{"formula": "Cs3Au3P2", "sg": "Cmce", "xc": "r2SCAN+rVV10", "magnetization M [Bohr magnetons per atom]": 0.00}
{"formula": "tetragonal Rb3Mg2Br4F7", "sg": "No. 139", "xc": "r2SCAN+rVV10", "magnetization M [Bohr magnetons per atom]": 0.00}
{"formula": "triclinic CuVBr4", "sg": "No. 2", "xc": "r2SCAN+U+rVV10", "magnetization M [Bohr magnetons per atom]": 0.33}
{"formula": "monoclinic Bi3InO5Te", "sg": "No. 7", "xc": "r2SCAN+rVV10", "magnetization M [Bohr magnetons per atom]": 0.00}
{"formula": "trigonal K2TlAc3Se6", "sg": "No. 164", "xc": "r2SCAN+rVV10", "magnetization M [Bohr magnetons per atom]": 0.00}
{"formula": "rhombohedral MgFe3O6", "sg": "No. 146", "xc": "r2SCAN+U", "magnetization M [Bohr magnetons per atom]": 0.40}
{"formula": "orthorhombic MnFeAsTe", "sg": "No. 25", "xc": "r2SCAN+rVV10", "magnetization M [Bohr magnetons per atom]": 0.00}
{"formula": "monoclinic Na2Mn5Cl12", "sg": "No. 12", "xc": "r2SCAN+U+rVV10", "remark": "the magnetic order is undecided", "magnetization M [Bohr magnetons per atom]": 0.00}
{"formula": "Li7Rh", "sg": "P21/m", "xc": "DFT-r2SCAN", "magnetization M [Bohr magnetons per atom]": 0.00}
{"formula": "gamma-silver tungstate", "xc": "r2SCAN+U", "magnetization M [Bohr magnetons per atom]": 0.00}
{"formula": "tetragonal Hf4Zr5N9", "sg": "No. 139", "xc": "DFT-r2SCAN", "magnetization M [Bohr magnetons per atom]": 0.00}
{"formula": "cubic Li2LaCu", "sg": "No. 216", "xc": "DFT-PBEsol", "magnetization M [Bohr magnetons per atom]": 0.00}
{"formula": "SrGa2Te4", "sg": "Cccm", "xc": "DFT-r2SCAN", "magnetization M [Bohr magnetons per atom]": 0.00}
{"formula": "cubic NaMo2F7", "sg": "No. 225", "xc": "r2SCAN+U", "magnetization M [Bohr magnetons per atom]": 0.00}
{"formula": "γ-silicon nitride", "sg": "No. 227", "xc": "DFT-r2SCAN", "magnetization M [Bohr magnetons per atom]": 0.00}
{"formula": "rhombohedral Ag3SeCl", "sg": "No. 146", "xc": "r2SCAN+rVV10", "magnetization M [Bohr magnetons per atom]": 0.00}
{"formula": "tetragonal CsFeTaTe4", "sg": "No. 82", "xc": "DFT-r2SCAN", "magnetization M [Bohr magnetons per atom]": 0.00}
{"formula": "Pd2TlBi", "sg": "P4/nmm", "xc": "DFT-PBE", "magnetization M [Bohr magnetons per atom]": 0.00}
{"formula": "SnICl", "sg": "Pnma", "xc": "r2SCAN+rVV10", "magnetization M [Bohr magnetons per atom]": 0.00}
{"formula": "Tl7Mn2F11", "sg": "C2/m", "xc": "r2SCAN+U", "magnetization M [Bohr magnetons per atom]": 0.00}
{"formula": "monoclinic Sr2Sb2O2S3", "sg": "No. 12", "xc": "DFT-r2SCAN", "magnetization M [Bohr magnetons per atom]": 0.00}
{"formula": "hexagonal LaZnGe", "sg": "No. 194", "xc": "DFT-r2SCAN", "magnetization M [Bohr magnetons per atom]": 0.00}
{"formula": "tetragonal Nb6Fe16Al4Si3", "sg": "No. 139", "xc": "DFT-r2SCAN", "magnetization M [Bohr magnetons per atom]": 0.00}
{"formula": "monoclinic RbMn4AsSe3", "sg": "No. 8", "xc": "r2SCAN+rVV10", "magnetization M [Bohr magnetons per atom]": 0.00}